DFT results

* LaCu2Sn in P6_3/mmc: r2SCAN principal component of the electric field gradient at the lanthanum site 2.04 ×10²¹ V/m², η of the EFG at La 0.00, magnitude of CQ(La) 10.2 MHz, highest NQR transition frequency for La 2.18 MHz, principal component of the electric field gradient at the copper site 0.82 ×10²¹ V/m², η of the EFG at Cu 0.00
* Rb2MgSiS4 in Fddd: r²SCAN+rVV10 principal component of the electric field gradient at the rubidium site 5.12 ×10²¹ V/m², η of the EFG at Rb 0.55, magnitude of CQ(Rb) 16.5 MHz, highest NQR transition frequency for Rb 8.67 MHz, principal component of the electric field gradient at the magnesium site -0.95 ×10²¹ V/m², η of the EFG at Mg 0.40